DFT results

Task: estimate the r2SCAN result for In₂Al₂N₃As in P-4m2.
Answer: formation energy -0.60 eV per atom